According to HSE06, Al on Ti's site next to N on O's site in anatase TiO2 [I41/amd] (charge +1, spin 1/2, about Cs symmetry, nucleus: N with 1 O at 1.33 Å, 1 Al at 1.88 Å and 1 Ti at 1.95 Å, part of the defect and with the most spin) has a ¹⁴N isotropic hyperfine coupling constant of 26.0 MHz, a dipolar hyperfine coupling T of ¹⁴N (A∥ = A_iso + 2T) of 34.1 MHz, a ¹⁴N nuclear quadrupole coupling constant of -4.91 MHz, a quadrupole asymmetry parameter of 0.81, a net spin within the atom's Voronoi cell of 0.644 electrons and a s-orbital spin population in the atom's PAW sphere of 0.017 electrons.
At the HSE06 on r²SCAN geometries level, a Zn atom (with a share of the trapped electrons; neighbours O at 1.90 and 1.94 Å; nearest metal Ga at 2.42 Å; 1.59 Å from the defect) at an O vacancy (charge 0; the missing O was bonded to 1 Ga and 3 Zn; nearest metals Zn at 1.6 Å, Ga at 1.6 Å, Zn at 2.4 Å, Zn at 2.4 Å and Ga at 3.2 Å) in a-GaZnO (Ga:Zn = 1:5) (remark: such values missed their lab check; a learned potential made the glass) shows a ⁶⁷Zn C_Q of 48.7 MHz and a η (EFG) of 0.09.